Relaxed structures from a DFT study of Sr on Zn's site in MgZn3Se4 (P-43m)

They can include metastable forms and reference structures, such as a clean host or a free molecule. Learned potentials proposed many of the starting structures, and made any amorphous part.

A periodic cell (Mg6Se24SrZn17, charge -1, net moment 1 μB), relaxed in HSE06 with forces of up to 0.14 eV/Å left:
48
Lattice="-5.7376 -5.7376 5.7376 -5.7376 5.7376 5.7376 -5.7376 0 -11.4751" pbc="T T T"
Se -7.457 1.241 -7.02
Zn -8.466 -2.855 -5.836
Mg -5.635 -0.015 -5.836
Zn -8.604 2.901 -5.653
Se -9.737 -4.534 -4.655
Se -7.147 -1.451 -4.292
Se -10.01 1.407 -4.285
Se -12.914 4.262 -4.272
Zn -5.717 -2.838 -2.862
Zn -2.862 -0.023 -2.905
Zn -8.498 0.062 -2.877
Zn -11.461 2.783 -2.912
Sr -11.334 -2.956 -2.841
Se -4.239 -1.457 -1.464
Se -12.895 1.393 -1.543
Se -7.072 1.486 -1.491
Se -7.132 -4.221 -1.427
Se -10.016 4.058 -1.426
Se -9.764 -1.174 -1.203
Mg -5.734 -0.042 -0.008
Zn -8.564 2.739 0.001
Zn -8.531 -2.857 0.052
Mg -11.539 0.02 0.126
Se -9.975 -4.286 1.449
Se -4.26 1.433 1.411
Se -7.2 4.251 1.417
Se -13.025 -1.421 1.534
Se -7.156 -1.444 1.543
Se -10.002 1.47 1.532
Zn -11.49 -2.829 2.728
Zn -2.941 -0.073 2.844
Zn -5.723 2.849 2.788
Zn -5.749 -2.906 2.89
Zn -8.604 0 2.902
Zn -14.865 0.409 3.338
Se -10.049 -1.48 4.205
Se -7.19 1.513 4.236
Se -4.251 4.19 4.196
Se -7.22 -4.31 4.259
Se -4.292 -1.531 4.272
Mg -5.734 5.633 5.622
Zn -8.659 -2.873 5.65
Mg -11.462 -0.021 5.71
Mg -5.729 0.03 5.657
Zn -8.589 2.872 5.741
Se -7.354 -1.329 6.997
Se -10.038 1.485 7.178
Zn -8.659 0.008 8.566

A periodic cell (Mg6Se24SrZn17, charge +3, net moment 1 μB), relaxed in HSE06 with forces of up to 0.12 eV/Å left:
48
Lattice="-5.7376 -5.7376 5.7376 -5.7376 5.7376 5.7376 -5.7376 0 -11.4751" pbc="T T T"
Se -7.585 1.202 -6.982
Zn -8.605 -2.603 -5.924
Mg -11.463 -0.074 -5.697
Zn -8.781 2.88 -5.598
Mg -5.924 -0.18 -5.426
Se -10.55 -3.831 -4.948
Se -12.275 -2.273 -4.402
Se -10.127 1.458 -4.175
Se -7.419 -1.575 -4.076
Zn -2.994 -0.068 -3.044
Zn -11.547 2.944 -2.909
Zn -5.754 -2.894 -2.809
Zn -8.634 0.127 -2.757
Zn -14.666 0.392 -2.527
Sr -10.443 -3.958 -2.042
Se -4.313 -1.433 -1.496
Se -7.194 1.607 -1.504
Se -7.276 -4.268 -1.391
Se -12.94 1.574 -1.406
Se -10.133 4.331 -1.405
Se -9.929 -1.237 -1.26
Mg -5.738 0.11 -0.081
Zn -8.631 2.841 0.047
Mg -11.502 0.115 0.103
Zn -8.521 -2.605 0.189
Se -10.057 -4.23 1.316
Se -4.275 1.615 1.332
Se -12.911 -1.53 1.426
Se -1.476 -1.41 1.405
Se -7.218 4.25 1.435
Se -7.1 -1.285 1.529
Se -10.019 1.526 1.54
Zn -2.943 0.096 2.578
Zn -5.726 -2.829 2.777
Zn -5.772 2.846 2.83
Zn -11.35 -2.849 2.871
Zn -8.581 0.1 2.92
Zn -13.853 -0.558 3.331
Se -7.306 -4.288 3.945
Se -4.257 -1.278 4.105
Se -9.933 -1.415 4.279
Se -7.149 1.481 4.337
Mg -5.993 5.642 5.401
Zn -8.492 -2.947 5.563
Zn -8.586 2.933 5.66
Mg -11.44 -0.024 5.787
Se -9.974 1.527 7.145
Se -9.973 -1.492 9.963

A periodic cell (Mg6Se24SrZn17, charge +3, net moment 1 μB), relaxed in DD-RSH-CAM:
48
Lattice="-5.7376 -5.7376 5.7376 -5.7376 5.7376 5.7376 -5.7376 0 -11.4751" pbc="T T T"
Se -7.618 1.117 -6.924
Zn -8.588 -2.616 -5.903
Mg -11.474 -0.099 -5.686
Zn -8.815 2.863 -5.579
Mg -5.912 -0.205 -5.396
Se -10.561 -3.824 -4.945
Se -12.259 -2.256 -4.401
Se -10.166 1.437 -4.172
Se -7.413 -1.583 -4.051
Zn -2.987 -0.05 -3.054
Zn -11.559 2.945 -2.896
Zn -5.756 -2.91 -2.783
Zn -8.659 0.122 -2.757
Zn -14.647 0.375 -2.54
Sr -10.496 -3.968 -2.03
Se -4.312 -1.416 -1.493
Se -7.199 1.61 -1.511
Se -7.286 -4.278 -1.374
Se -12.927 1.556 -1.391
Se -10.144 4.35 -1.399
Se -9.964 -1.268 -1.271
Mg -5.736 0.129 -0.101
Zn -8.635 2.85 0.043
Mg -11.494 0.106 0.107
Zn -8.518 -2.585 0.182
Se -10.066 -4.229 1.295
Se -4.288 1.631 1.308
Se -12.914 -1.526 1.402
Se -1.444 -1.397 1.374
Se -7.207 4.258 1.428
Se -7.073 -1.263 1.517
Se -10.027 1.519 1.533
Zn -2.937 0.103 2.521
Zn -5.692 -2.797 2.782
Zn -5.779 2.837 2.838
Zn -11.352 -2.846 2.859
Zn -8.58 0.093 2.914
Zn -13.846 -0.562 3.327
Se -7.289 -4.27 3.936
Se -4.209 -1.236 4.129
Se -9.953 -1.4 4.286
Se -7.139 1.455 4.35
Mg -5.977 5.66 5.378
Zn -8.476 -2.921 5.563
Zn -8.578 2.936 5.647
Mg -11.443 -0.01 5.794
Se -9.965 1.526 7.139
Se -9.975 -1.497 9.961

A periodic cell (Mg6Se24SrZn17, charge +2), relaxed in DD-RSH-CAM:
48
Lattice="-5.7376 -5.7376 5.7376 -5.7376 5.7376 5.7376 -5.7376 0 -11.4751" pbc="T T T"
Se -9.987 4.249 -7.223
Se -7.414 1.312 -6.994
Zn -8.616 -2.568 -5.963
Mg -11.42 -0.1 -5.75
Zn -8.718 2.819 -5.64
Mg -6.034 -0.127 -5.478
Se -10.57 -3.827 -5.003
Se -12.231 -2.236 -4.442
Se -10.132 1.441 -4.211
Se -7.418 -1.598 -4.072
Zn -3.023 -0.083 -3.065
Zn -11.528 2.942 -2.925
Zn -5.771 -2.909 -2.783
Zn -8.647 0.119 -2.777
Zn -14.656 0.375 -2.53
Sr -10.44 -3.895 -2.104
Se -4.325 -1.438 -1.472
Se -7.181 1.584 -1.49
Se -12.926 1.569 -1.404
Se -10.163 4.344 -1.374
Se -7.286 -4.269 -1.343
Se -9.957 -1.209 -1.237
Mg -5.713 0.115 -0.051
Zn -8.655 2.832 0.031
Mg -11.535 0.117 0.124
Zn -8.564 -2.603 0.21
Se -10.089 -4.259 1.3
Se -4.242 1.601 1.348
Se -12.926 -1.508 1.446
Se -1.474 -1.379 1.429
Se -7.217 4.237 1.419
Se -7.097 -1.287 1.519
Se -10.036 1.511 1.547
Zn -2.888 0.155 2.735
Zn -5.735 -2.858 2.789
Zn -5.747 2.844 2.824
Zn -11.355 -2.854 2.862
Zn -8.57 0.097 2.926
Zn -13.875 -0.553 3.364
Se -7.325 -4.328 3.941
Se -4.303 -1.321 4.037
Se -9.941 -1.415 4.288
Se -7.131 1.48 4.352
Mg -6.007 5.629 5.408
Zn -8.47 -2.942 5.578
Zn -8.57 2.942 5.691
Mg -11.446 -0.039 5.785
Se -9.978 1.491 7.124

A periodic cell (Mg6Se24SrZn17, charge +1, net moment 1 μB), relaxed in DD-RSH-CAM with forces of up to 0.11 eV/Å left:
48
Lattice="-5.7376 -5.7376 5.7376 -5.7376 5.7376 5.7376 -5.7376 0 -11.4751" pbc="T T T"
Se -7.318 1.297 -7.084
Zn -8.584 -2.91 -5.839
Zn -8.671 2.824 -5.753
Mg -5.804 -0.103 -5.676
Se -9.83 -4.556 -4.527
Se -10.058 1.437 -4.261
Se -4.298 1.402 -4.288
Se -7.293 -1.533 -4.221
Zn -2.879 -0.034 -2.859
Zn -8.495 0.155 -2.909
Zn -11.478 2.894 -2.894
Zn -5.776 -2.849 -2.791
Sr -11.135 -2.766 -2.712
Se -7.259 -4.304 -1.471
Se -12.908 1.435 -1.546
Se -10.041 4.276 -1.455
Se -4.301 -1.455 -1.441
Se -7.139 1.547 -1.432
Se -9.607 -1.017 -0.972
Mg -5.737 0.01 0.007
Zn -8.618 2.911 0.007
Zn -8.5 -2.968 0.155
Mg -11.594 0.164 0.162
Se -12.906 -1.56 1.42
Se -4.274 1.441 1.449
Se -1.486 -1.467 1.461
Se -7.179 -1.416 1.53
Se -10.011 1.547 1.53
Se -7.206 4.29 1.454
Zn -11.403 -2.861 2.844
Zn -14.305 -0.127 2.844
Zn -5.742 2.852 2.81
Zn -5.756 -2.918 2.917
Zn -2.926 -0.053 2.867
Zn -8.625 0.04 2.914
Se -4.277 4.219 4.214
Se -7.246 -4.294 4.277
Se -4.329 -1.488 4.294
Se -10.033 -1.441 4.263
Se -7.219 1.521 4.255
Mg -5.791 5.632 5.638
Zn -8.647 -2.869 5.717
Mg -11.494 -0.001 5.73
Mg -5.789 0.041 5.686
Zn -8.632 2.871 5.756
Se -7.303 -1.369 7.088
Se -10.07 1.484 7.185
Zn -8.671 0.008 8.564

A periodic cell (Mg6Se24SrZn17), relaxed in DD-RSH-CAM:
48
Lattice="-5.7376 -5.7376 5.7376 -5.7376 5.7376 5.7376 -5.7376 0 -11.4751" pbc="T T T"
Se -10.061 -1.521 -7.141
Se -7.402 1.201 -6.986
Zn -8.546 -2.905 -5.774
Mg -5.739 -0.102 -5.657
Zn -8.677 2.833 -5.697
Se -9.829 -4.52 -4.474
Se -7.227 -1.515 -4.211
Se -10.054 1.438 -4.23
Sr -11.487 -2.827 -2.853
Zn -2.87 -0.024 -2.871
Zn -11.479 2.883 -2.867
Zn -5.743 -2.865 -2.8
Zn -8.528 0.075 -2.845
Se -7.215 -4.296 -1.451
Se -12.903 1.438 -1.503
Se -7.129 1.526 -1.455
Se -10.011 4.277 -1.464
Se -4.287 -1.437 -1.437
Se -9.778 -1.225 -1.206
Mg -5.75 0.008 0.012
Zn -8.595 2.882 -0.01
Zn -8.521 -2.868 0.08
Mg -11.465 0.092 0.079
Se -9.991 -4.309 1.437
Se -12.896 -1.517 1.401
Se -4.26 1.442 1.45
Se -7.189 4.299 1.436
Se -1.467 -1.461 1.464
Se -7.16 -1.432 1.528
Se -10.004 1.541 1.506
Zn -11.434 -2.877 2.809
Zn -5.73 2.874 2.8
Zn -5.78 -2.881 2.924
Zn -14.267 -0.091 2.856
Zn -2.953 -0.095 2.878
Zn -8.606 0.037 2.868
Se -10.054 -1.43 4.208
Se -7.207 1.54 4.229
Se -4.25 4.228 4.214
Se -7.224 -4.311 4.297
Zn -8.691 -2.868 5.653
Mg -11.465 0.007 5.725
Mg -5.747 0.09 5.658
Zn -8.616 2.882 5.743
Mg -5.739 5.642 5.662
Se -7.432 -1.229 6.942
Se -10.082 1.524 7.189
Zn -8.683 0.075 8.577

A periodic cell (Mg6Se24SrZn17, charge -2), relaxed in DD-RSH-CAM with forces of up to 0.12 eV/Å left:
48
Lattice="-5.7376 -5.7376 5.7376 -5.7376 5.7376 5.7376 -5.7376 0 -11.4751" pbc="T T T"
Se -7.431 1.221 -7.074
Mg -5.532 0.088 -5.851
Zn -8.452 -2.847 -5.779
Zn -8.572 2.857 -5.679
Se -9.788 -4.473 -4.576
Se -7.081 -1.409 -4.329
Se -10.002 1.39 -4.3
Se -12.904 4.233 -4.274
Se -4.256 1.398 -4.089
Zn -5.674 -2.8 -2.854
Zn -8.441 0.07 -2.892
Zn -11.446 2.763 -2.895
Sr -11.362 -2.777 -2.802
Zn -2.799 -0.045 -2.813
Zn -9.254 -5.17 -2.279
Se -12.884 1.391 -1.492
Se -7.044 1.504 -1.466
Se -9.999 4.071 -1.459
Se -4.224 -1.441 -1.392
Se -9.691 -1.091 -1.166
Zn -9.188 -3.436 -0.518
Mg -5.808 -0.093 0.047
Zn -8.542 2.772 -0.011
Mg -11.476 0.045 0.153
Se -7.266 -1.552 1.434
Se -4.277 1.406 1.407
Se -7.166 4.285 1.421
Se -12.991 -1.437 1.47
Se -9.951 1.508 1.537
Zn -11.482 -2.772 2.778
Zn -2.955 -0.109 2.835
Zn -8.521 -0.04 2.83
Zn -5.71 2.853 2.785
Zn -5.82 -2.825 2.852
Se -10.009 -1.436 4.227
Se -7.175 1.512 4.227
Se -4.247 4.195 4.216
Se -7.149 -4.316 4.314
Se -4.297 -1.544 4.294
Se -12.721 1.467 4.25
Zn -8.674 -2.907 5.633
Mg -5.721 0.041 5.633
Mg -11.412 0.012 5.727
Mg -5.697 5.632 5.684
Zn -8.596 2.831 5.752
Se -7.415 -1.259 6.939
Se -10.043 1.503 7.234
Zn -8.663 0.038 8.604

A periodic cell (Mg6Se24SrZn17, charge -4), relaxed in DD-RSH-CAM:
48
Lattice="-5.7376 -5.7376 5.7376 -5.7376 5.7376 5.7376 -5.7376 0 -11.4751" pbc="T T T"
Zn -7.953 0.557 -9.248
Se -7.529 1.193 -6.922
Zn -8.581 -2.769 -5.825
Mg -5.572 0.082 -5.849
Zn -8.616 2.965 -5.666
Se -9.68 -4.529 -4.562
Se -7.103 -1.449 -4.316
Se -9.996 1.405 -4.311
Se -12.899 4.048 -4.31
Se -4.347 1.409 -4.095
Sr -11.478 -2.94 -2.865
Zn -2.861 -0.046 -2.872
Zn -8.473 0.056 -2.926
Zn -11.47 2.68 -2.878
Zn -5.704 -2.83 -2.838
Zn -9.257 -5.181 -2.242
Se -7.091 1.484 -1.497
Se -4.241 -1.45 -1.394
Se -12.941 1.405 -1.441
Se -10.04 4.045 -1.443
Se -9.822 -1.123 -1.27
Zn -9.24 -3.419 -0.507
Mg -5.842 -0.08 0.048
Zn -8.566 2.731 -0.007
Mg -11.52 0.041 0.147
Mg -0.149 0.083 0.097
Se -7.324 -1.564 1.372
Se -4.469 1.457 1.41
Se -7.224 4.29 1.379
Se -12.962 -1.434 1.53
Se -9.984 1.476 1.545
Zn -5.768 -2.703 2.819
Zn -5.757 2.91 2.819
Zn -11.425 -2.697 2.899
Zn -8.596 -0.132 2.862
Se -7.112 -4.323 4.083
Se -4.234 -1.437 4.184
Se -7.21 1.475 4.178
Se -12.735 1.457 4.306
Se -4.355 4.29 4.298
Se -9.873 -1.559 4.353
Mg -5.669 0.041 5.568
Mg -11.363 -0.079 5.671
Zn -8.63 2.731 5.725
Zn -7.957 -3.414 6.233
Se -7.366 -1.118 6.984
Se -10.103 1.479 7.214
Zn -8.72 0.054 8.643

A periodic cell (Mg6Se24SrZn17, charge -3, net moment 1 μB), relaxed in DD-RSH-CAM:
48
Lattice="-5.7376 -5.7376 5.7376 -5.7376 5.7376 5.7376 -5.7376 0 -11.4751" pbc="T T T"
Mg -5.798 0.004 -11.369
Zn -8.022 0.47 -9.168
Se -7.513 1.24 -6.904
Zn -8.537 -2.751 -5.856
Mg -5.542 0.096 -5.856
Zn -8.638 2.956 -5.623
Se -9.638 -4.523 -4.602
Se -7.088 -1.426 -4.323
Se -9.999 1.366 -4.292
Se -12.88 4.048 -4.315
Se -4.276 1.395 -4.083
Sr -11.433 -2.981 -2.895
Zn -5.683 -2.81 -2.857
Zn -8.466 0.033 -2.892
Zn -11.442 2.678 -2.867
Zn -2.801 -0.032 -2.799
Zn -9.208 -5.215 -2.277
Se -12.914 1.391 -1.454
Se -4.209 -1.47 -1.387
Se -7.076 1.446 -1.435
Se -10.024 4.045 -1.439
Se -9.827 -1.147 -1.253
Zn -9.24 -3.442 -0.532
Zn -8.569 2.739 0.004
Mg -5.795 -0.131 0.072
Mg -11.526 0.011 0.164
Se -7.282 -1.594 1.417
Se -4.351 1.47 1.386
Se -7.205 4.27 1.435
Se -9.979 1.468 1.537
Se -12.99 -1.439 1.571
Zn -11.487 -2.814 2.839
Zn -8.531 -0.082 2.809
Zn -5.725 2.881 2.844
Zn -5.76 -2.742 2.903
Se -10.008 -1.446 4.245
Se -4.193 -1.405 4.157
Se -7.178 1.449 4.204
Se -7.146 -4.278 4.284
Se -12.724 1.49 4.297
Se -4.327 4.273 4.283
Mg -5.664 -0.012 5.598
Zn -8.633 -2.901 5.684
Mg -11.432 -0.018 5.744
Zn -8.623 2.72 5.739
Se -7.394 -1.219 6.973
Se -10.089 1.471 7.254
Zn -8.679 0.039 8.638

A periodic cell (Mg6Se24SrZn17, charge -1, net moment 1 μB), relaxed in DD-RSH-CAM:
48
Lattice="-5.7376 -5.7376 5.7376 -5.7376 5.7376 5.7376 -5.7376 0 -11.4751" pbc="T T T"
Se -7.455 1.244 -7.012
Zn -8.464 -2.854 -5.833
Mg -5.631 -0.009 -5.841
Zn -8.607 2.912 -5.647
Se -9.75 -4.53 -4.65
Se -7.14 -1.443 -4.299
Se -10.015 1.402 -4.294
Se -12.91 4.267 -4.278
Zn -5.716 -2.835 -2.866
Zn -2.867 -0.022 -2.904
Zn -8.501 0.062 -2.879
Zn -11.46 2.785 -2.915
Sr -11.33 -2.953 -2.831
Se -4.244 -1.456 -1.454
Se -12.888 1.388 -1.533
Se -7.067 1.479 -1.486
Se -7.115 -4.231 -1.426
Se -10.018 4.061 -1.423
Se -9.775 -1.171 -1.204
Zn -8.54 -2.87 0.039
Mg -5.734 -0.043 -0.01
Zn -8.559 2.738 0.002
Mg -11.538 0.02 0.129
Se -9.987 -4.29 1.449
Se -4.264 1.425 1.407
Se -7.196 4.259 1.414
Se -13.029 -1.4 1.544
Se -7.155 -1.444 1.527
Se -10.005 1.467 1.526
Zn -11.493 -2.823 2.734
Zn -2.941 -0.074 2.847
Zn -5.725 2.845 2.785
Zn -5.751 -2.91 2.886
Zn -8.602 0.001 2.897
Zn -14.842 0.399 3.333
Se -10.049 -1.472 4.214
Se -7.186 1.506 4.239
Se -4.259 4.194 4.197
Se -7.212 -4.323 4.262
Se -4.299 -1.529 4.277
Zn -8.659 -2.881 5.647
Mg -5.731 5.634 5.626
Mg -11.458 -0.024 5.711
Mg -5.727 0.031 5.652
Zn -8.589 2.866 5.742
Se -7.358 -1.317 6.983
Se -10.042 1.477 7.173
Zn -8.658 0.012 8.573
